## SrCa2 (P4/nmm)
r²SCAN results
mean Bader basin volume (Sr): 43.2 Å³
mean Bader basin volume (Ca): 49.5 Å³

## La2Pd4InAl3 (P-4m2)
r²SCAN results
mean Bader basin volume (La): 22.4 Å³
mean Bader basin volume (Pd): 26.9 Å³
mean Bader basin volume (In): 20.6 Å³
mean Bader basin volume (Al): 10.6 Å³

## KFr4Br5 (I4/m, tetragonal)
r²SCAN+rVV10 results
mean Bader basin volume (Fr): 45.7 Å³
mean Bader basin volume (K): 24.3 Å³
mean Bader basin volume (Br): 48.7 Å³

## TaTiLaO6 (C2, monoclinic)
r²SCAN results
mean Bader basin volume (La): 18.5 Å³
mean Bader basin volume (Ti): 6.9 Å³
mean Bader basin volume (Ta): 9.1 Å³
mean Bader basin volume (O): 14.1 Å³

## Sn4InAs5 (R3m, rhombohedral)
r²SCAN+rVV10 results
mean Bader basin volume (In): 22.6 Å³
mean Bader basin volume (Sn): 31.5 Å³
mean Bader basin volume (As): 33.7 Å³

## PaPmSe4 (C2/m, monoclinic)
r²SCAN+rVV10 results
mean Bader basin volume (Pm): 19.5 Å³
mean Bader basin volume (Pa): 20.1 Å³
mean Bader basin volume (Se): 36.8 Å³

## BaSrMgTe3 (Pnma)
r²SCAN+rVV10 results
mean Bader basin volume (Ba): 28.9 Å³
mean Bader basin volume (Sr): 21.3 Å³
mean Bader basin volume (Mg): 7.2 Å³
mean Bader basin volume (Te): 51.5 Å³

## SnNi5As (P4/mmm, tetragonal)
r²SCAN results
mean Bader basin volume (Ni): 11.9 Å³
mean Bader basin volume (Sn): 15.3 Å³
mean Bader basin volume (As): 14.8 Å³

## W5Mn (Cmmm)
r²SCAN results
mean Bader basin volume (W): 16.2 Å³
mean Bader basin volume (Mn): 11.5 Å³

## GaZn4Au2 (C2/m, monoclinic)
r²SCAN results
mean Bader basin volume (Au): 22.8 Å³
mean Bader basin volume (Zn): 13.9 Å³
mean Bader basin volume (Ga): 14.1 Å³

## Bi4Ni5Mg4 (R3m, rhombohedral)
r²SCAN results
mean Bader basin volume (Mg): 6.3 Å³
mean Bader basin volume (Ni): 18.5 Å³
mean Bader basin volume (Bi): 30.9 Å³

## EuIBr (Pnma, orthorhombic)
r²SCAN+rVV10 results
mean Bader basin volume (Eu): 21.3 Å³
mean Bader basin volume (I): 42.7 Å³
mean Bader basin volume (Br): 31.8 Å³

## SnHf6Sb2 (P-62m, hexagonal)
r²SCAN results
mean Bader basin volume (Hf): 18.3 Å³
mean Bader basin volume (Sn): 27.1 Å³
mean Bader basin volume (Sb): 30.4 Å³

## Ni12Mn3Sb (P4/mmm, tetragonal)
r²SCAN results
mean Bader basin volume (Mn): 10.1 Å³
mean Bader basin volume (Ni): 11.5 Å³
mean Bader basin volume (Sb): 15.8 Å³

## PuAgCa2O6 (C2/m, monoclinic)
r²SCAN+U results
mean Bader basin volume (Ag): 18.5 Å³
mean Bader basin volume (Ca): 12.8 Å³
mean Bader basin volume (Pu): 13.2 Å³
mean Bader basin volume (O): 14.6 Å³

## GaTiSbO6 (P42nm)
r²SCAN results
mean Bader basin volume (Ga): 7.0 Å³
mean Bader basin volume (Ti): 6.8 Å³
mean Bader basin volume (Sb): 8.8 Å³
mean Bader basin volume (O): 12.2 Å³

## PtTa3N (Cmcm, orthorhombic)
r²SCAN results
mean Bader basin volume (Ta): 13.9 Å³
mean Bader basin volume (Pt): 21.9 Å³
mean Bader basin volume (N): 9.9 Å³

## Rh8ScY3 (R3m, rhombohedral)
r²SCAN results
mean Bader basin volume (Y): 14.5 Å³
mean Bader basin volume (Sc): 11.4 Å³
mean Bader basin volume (Rh): 19.0 Å³

## Co2YGe2 (P4/nmm, tetragonal)
r²SCAN results
mean Bader basin volume (Y): 14.8 Å³
mean Bader basin volume (Co): 14.4 Å³
mean Bader basin volume (Ge): 17.6 Å³

## V4Co3CaO12 (P1, triclinic)
r²SCAN+U results
mean Bader basin volume (Ca): 10.9 Å³
mean Bader basin volume (Co): 9.5 Å³
mean Bader basin volume (V): 6.7 Å³
mean Bader basin volume (O): 11.0 Å³

## tau2-Al9Cr3Si
r²SCAN results
mean Bader basin volume (Cr): 19.2 Å³
mean Bader basin volume (Al): 12.8 Å³
mean Bader basin volume (Si): 18.2 Å³

## TlRb2Sb2 (C2/m, monoclinic)
r²SCAN+rVV10 results
mean Bader basin volume (Rb): 30.6 Å³
mean Bader basin volume (Tl): 35.2 Å³
mean Bader basin volume (Sb): 47.3 Å³

## Ba2Sb2Se5 (P21, monoclinic)
r²SCAN+rVV10 results
mean Bader basin volume (Ba): 28.3 Å³
mean Bader basin volume (Sb): 24.5 Å³
mean Bader basin volume (Se): 35.3 Å³

## Mo14VTa (Cmmm, orthorhombic)
r²SCAN results
mean Bader basin volume (Ta): 14.9 Å³
mean Bader basin volume (V): 11.0 Å³
mean Bader basin volume (Mo): 16.0 Å³